Simulation summary

- amorphous Si3N4 with surface densities of 4.3 NH2 and 4.3 NH per nm², reaction MoO2Br2 → MoO2Br2* (in which the surface's Si-N bond parts) at a full inhibitor layer of acetic acid (bound by AcOH + NH2* → C2H3O2* + NH3; 4.3 per nm²), A = 1.16 nm², P = 10 Pa: transition-state theory on HSE06-D3(BJ)//r2SCAN+rVV10 (remark: not checked against measurements; its edge-sharing tetrahedra may be unusually reactive; one patch of a glass that a learned potential made; the product can fall back, so it assumes a further step that takes 1 s; the slab has a lower form; with estimated vibrations) log10 of the site-normalized net reaction rate in s⁻¹ at 250 °C, with competing channels neglected -2.4, log10 of the site-normalized net reaction rate in s⁻¹ at 400 °C, with competing channels neglected -4.9, log10 of the site-normalized net reaction rate in s⁻¹ at 550 °C, with competing channels neglected -6.4
- amorphous HfO2 with 6.7 OH per nm², reaction nPrCOOH → C4H7O2* + H* (by O-H scission; nPrCOOH = butanoic acid), 1.19 nm² cell, gas at 10 Pa: transition-state theory on rev-vdW-DF2//r2SCAN+rVV10 (remark: this method missed its lab check on sticking probabilities; no saddle was found; one patch of a glass that a learned potential made; other bonds change too; the product can fall back, so it assumes a further step that takes 1 s) log10 of the site-normalized net reaction rate in s⁻¹ at 150 °C, with competing channels neglected 2.3, log10 of the site-normalized net reaction rate in s⁻¹ at 250 °C, with competing channels neglected -0.9, log10 of the site-normalized net reaction rate in s⁻¹ at 350 °C, with competing channels neglected -3.1, log10 of the site-normalized net reaction rate in s⁻¹ at 450 °C, with competing channels neglected -4.6